Calculated properties

Q: What does r²SCAN give for KNa₂Tl₃F₆ in C2/m?
A: The K 3p orbital occupancy per atom is 6.0, the centre of gravity of the occupied K 3p states with respect to the top of the valence band is -11.19 eV, the Tl 6s orbital occupancy per atom is 1.7, the centre of gravity of the occupied Tl 6s states with respect to the top of the valence band is -2.77 eV, the Tl 6p orbital occupancy per atom is 0.6 and the centre of gravity of the occupied Tl 6p states with respect to the top of the valence band is -3.02 eV.

Q: What does r²SCAN give for WPt in Pmma?
A: The W 5d orbital occupancy per atom is 5.0, the normalized first moment of the occupied W 5d projected density of states about EF is -3.14 eV, the Pt 5d orbital occupancy per atom is 8.8 and the normalized first moment of the occupied Pt 5d projected density of states about EF is -4.71 eV.

Q: What does r²SCAN give for HfPd9Ag2 in P4/mmm?
A: The Hf 5d orbital occupancy per atom is 2.7, the normalized first moment of the occupied Hf 5d projected density of states about EF is -3.24 eV, the Pd 4d orbital occupancy per atom is 9.3, the normalized first moment of the occupied Pd 4d projected density of states about EF is -2.52 eV, the Ag 4d orbital occupancy per atom is 9.8 and the normalized first moment of the occupied Ag 4d projected density of states about EF is -4.32 eV.

Q: What does r2SCAN+rVV10 give for GdAg₃Te₃ in R-3?
A: The Ag 4d orbital occupancy per atom is 9.9, the centre of gravity of the occupied Ag 4d states with respect to the top of the valence band is -4.31 eV, the Gd 5d orbital occupancy per atom is 2.0, the Gd 4f orbital occupancy per atom is 7.1, the centre of gravity of the occupied Gd 4f states with respect to the top of the valence band is -5.67 eV and the Te 5s orbital occupancy per atom is 1.8.

Task: estimate the r2SCAN+rVV10 result for SnSbTe₂ in P4/mmm.
Answer: Sn 5s orbital occupancy per atom 1.9, normalized first moment of the occupied Sn 5s projected density of states about EF -6.81 eV, Sn 5p orbital occupancy per atom 2.0, Sb 5s orbital occupancy per atom 1.9, normalized first moment of the occupied Sb 5s projected density of states about EF -9.18 eV and Sb 5p orbital occupancy per atom 3.0

Task: estimate the r²SCAN result for PaSiB in P-6m2.
Answer: Pa 6d orbital occupancy per atom 2.9, normalized first moment of the occupied Pa 6d projected density of states about EF -3.59 eV, Pa 5f orbital occupancy per atom 1.7, normalized first moment of the occupied Pa 5f projected density of states about EF -1.23 eV, Si 3p orbital occupancy per atom 2.3 and normalized first moment of the occupied Si 3p projected density of states about EF -4.53 eV

Task: estimate the r2SCAN+rVV10 result for C₁₀H₁₅NO₃ in P2₁.
Answer: N 2p orbital occupancy per atom 3.2 and centre of gravity of the occupied N 2p states with respect to the top of the valence band -4.78 eV

Task: estimate the r²SCAN result for Ca₂CuAl₃ in P6₃/mmc.
Answer: Cu 3d orbital occupancy per atom 9.7, normalized first moment of the occupied Cu 3d projected density of states about EF -3.32 eV, Al 3p orbital occupancy per atom 2.8 and normalized first moment of the occupied Al 3p projected density of states about EF -2.65 eV

Task: estimate the r2SCAN+U+rVV10 result for C₂H₉CoNO₇P₂ in P-1.
Answer: N 2p orbital occupancy per atom 4.3, centre of gravity of the occupied N 2p states with respect to the top of the valence band -7.21 eV, H 1s orbital occupancy per atom 0.5, centre of gravity of the occupied H 1s states with respect to the top of the valence band -6.55 eV, Co 3d orbital occupancy per atom 7.2 and centre of gravity of the occupied Co 3d states with respect to the top of the valence band -2.18 eV

Q: What does r2SCAN+rVV10 give for K₄SbBr in C2/c?
A: The K 3p orbital occupancy per atom is 6.0, the centre of gravity of the occupied K 3p states with respect to the top of the valence band is -14.89 eV, the Sb 5s orbital occupancy per atom is 1.8, the centre of gravity of the occupied Sb 5s states with respect to the top of the valence band is -7.30 eV, the Sb 5p orbital occupancy per atom is 4.7 and the centre of gravity of the occupied Sb 5p states with respect to the top of the valence band is -0.37 eV.

Q: What does r²SCAN give for Cu4Au3Al2 in P-1?
A: The Cu 3d orbital occupancy per atom is 9.8, the normalized first moment of the occupied Cu 3d projected density of states about EF is -3.02 eV, the Au 5d orbital occupancy per atom is 9.7, the normalized first moment of the occupied Au 5d projected density of states about EF is -5.50 eV, the Al 3p orbital occupancy per atom is 2.7 and the normalized first moment of the occupied Al 3p projected density of states about EF is -4.40 eV.

Task: estimate the r2SCAN+U+rVV10 result for CuSiF₆·4H₂O in P2₁/c.
Answer: O 2p orbital occupancy per atom 5.0, centre of gravity of the occupied O 2p states with respect to the top of the valence band -3.91 eV, F 2p orbital occupancy per atom 5.6 and centre of gravity of the occupied F 2p states with respect to the top of the valence band -3.35 eV

Q: What does r2SCAN+rVV10 give for C20H30F6FeP in C2/m?
A: The Fe 3d orbital occupancy per atom is 6.6, the centre of gravity of the occupied Fe 3d states with respect to the top of the valence band is -1.33 eV, the C 2p orbital occupancy per atom is 3.0, the centre of gravity of the occupied C 2p states with respect to the top of the valence band is -5.10 eV, the P 3p orbital occupancy per atom is 0.8 and the centre of gravity of the occupied P 3p states with respect to the top of the valence band is -8.42 eV.

Q: What does r²SCAN give for Y₂RuGeSi in C2/m?
A: The Ge 4p orbital occupancy per atom is 2.8, the normalized first moment of the occupied Ge 4p projected density of states about EF is -3.36 eV, the Si 3p orbital occupancy per atom is 3.0 and the normalized first moment of the occupied Si 3p projected density of states about EF is -2.74 eV.

Task: estimate the r²SCAN result for Mn2TaSe4 in P-1.
Answer: Mn 3d orbital occupancy per atom 5.3, normalized first moment of the occupied Mn 3d projected density of states about EF -3.38 eV, Ta 5d orbital occupancy per atom 3.8, Se 4p orbital occupancy per atom 4.7 and normalized first moment of the occupied Se 4p projected density of states about EF -3.53 eV

Task: estimate the r²SCAN result for Ti₄CSb₂N in P-3m1.
Answer: Ti 3d orbital occupancy per atom 2.9, normalized first moment of the occupied Ti 3d projected density of states about EF -2.55 eV, C 2p orbital occupancy per atom 3.4, normalized first moment of the occupied C 2p projected density of states about EF -3.60 eV, Sb 5s orbital occupancy per atom 1.6 and normalized first moment of the occupied Sb 5s projected density of states about EF -10.11 eV